Simulation summary

Formula & Space group & Case & Theory & Remark & Mean density of states in a window of roughly ±0.4 eV centred on E$_F$ [states/eV per atom] \\
\hline
MoW$_3$Te$_7$Se & Pm & - & PBE+D3(BJ) & - & 0.310 \\
Al$_3$Ti & Cmmm & neutral point defect v$_{\mathrm{Al}}$ (next to 10 Al and 2 Ti), 36 atoms/cell & rev-vdW-DF2 & - & 0.540 \\
Pd & - & neutral point defect H$_{\mathrm{i}}$, 27 atoms/cell & DFT (PBEsol) & doubtful & 1.478 \\
BiCuOTe & P4/nmm & - & DFT (r2SCAN) & - & 0.075 \\